Simulation summary

Compound	Symmetry	Case	Functional	Remark	Result
bixbyite In2O3	Ia-3	Os on In's site, on the In site with 6 O neighbours at a mean 2.18 Å, net spin 2 μB at charge +3 and 3 μB at charge +2, in a metastable form at charge +3	hybrid DFT (HSE06)	such values missed their lab check	PL FWHM (0 K, electron capture, initial charge +3) 0.49 eV
4H-SiC	P63mc	Ga_Si-V_Si complex, on the hexagonal site of Si and the hexagonal site of Si, net spin 2 μB at charge -1 and 3 μB at charge -2	hybrid DFT (HSE06)	the same atoms are lower as another defect; the spin is unsure; may be a broken-symmetry spin state; the pair isn't bound at some charges; such values missed their lab check	PL FWHM (0 K, electron capture, initial charge -1) 0.32 eV; PL band width W(0 K) for hole capture by the -2 state 0.32 eV
diamond cubic Si	Fd-3m	Tc on Si's site, net spin 1 μB at charge 0 and 0 μB at charge -1	DD-r²SCAN	such values missed their lab check	PL FWHM (0 K, electron capture, initial charge 0) 0.12 eV; PL band width W(0 K) for hole capture by the -1 state 0.11 eV
α-Al2O3	R-3c	Nb_Al defect, net spin 0 μB at charge +2 and 1 μB at charge +1	DFT (r2SCAN)	such values missed their lab check	PL FWHM (0 K, electron capture, initial charge +2) 0.73 eV; PL band width W(0 K) for hole capture by the +1 state 0.71 eV
C	Fd-3m	Be_C-H_i complex, net spin 1 μB at charge 0 and 0 μB at charge -1	hybrid DFT (HSE06)	such values missed their lab check	PL FWHM (0 K, electron capture, initial charge 0) 0.49 eV
tetragonal rutile SnO2	-	Si_Sn defect, net spin 1 μB at charge +1 and 0 μB at charge 0	DD-r²SCAN	such values missed their lab check	PL FWHM (0 K, electron capture, initial charge +1) 0.52 eV
monoclinic HfO2	-	V_O-V_O complex, on the O site with 4 Hf neighbours at a mean 2.20 Å and the O site with 4 Hf neighbours at a mean 2.20 Å, net spin 0 μB at charge 0 and 1 μB at charge -1, in a metastable form at charge 0	DD-r²SCAN	the host also self-traps holes; such values missed their lab check	PL band width W(0 K) for hole capture by the -1 state 0.44 eV
HfSiO4	I41/amd	Ni on Hf's site, net spin 3 μB at charge -1 and 2 μB at charge -2	HISS	such values missed their lab check	PL FWHM (0 K, electron capture, initial charge -1) 0.58 eV; PL band width W(0 K) for hole capture by the -2 state 0.56 eV
wurtzite AlN	P63mc	Ga on Al's site next to a vacancy of N, net spin 0 μB at charge -1 and 1 μB at charge -2, in a metastable form at charge -1	hybrid DFT (HSE06)	a lower electronic state was found; such values missed their lab check	PL band width W(0 K) for hole capture by the -2 state 0.47 eV
MgO	Fm-3m	Re_Mg defect, net spin 3 μB at charge +2 and 2 μB at charge +1	hybrid DFT (HSE06)	such values missed their lab check	PL FWHM (0 K, electron capture, initial charge +2) 0.71 eV; PL band width W(0 K) for hole capture by the +1 state 0.73 eV
alpha-GaN	-	Ca_Ga-P_N complex, net spin 0 μB at charge +3 and 1 μB at charge +2, in a metastable form at charge +3	DFT (r2SCAN)	it has rearranged away from the named sites; one charge is never the lowest (negative U); the same atoms are lower as another defect; one charge would lose its carrier to a band; such values missed their lab check	PL FWHM (0 K, electron capture, initial charge +3) 0.35 eV
monoclinic ZrO2	P21/c	N on O's site, on the O site with 3 Zr neighbours at a mean 2.09 Å, net spin 0 μB at charge +5 and 1 μB at charge +4	HISS	it has rearranged away from the named sites; an unsure charge correction; such values missed their lab check	PL FWHM (0 K, electron capture, initial charge +5) 0.65 eV